Computed values

We ran ωB97X-D3(BJ) on gaseous InMe(NMe3)⁺ (doublet, cation of: methyl(trimethylamine)indium) and found that its In–C distance (center to ligand) is 2.189 Å, its d(In–N) is 2.339 Å and its θ(C–In–N) is 106 degrees.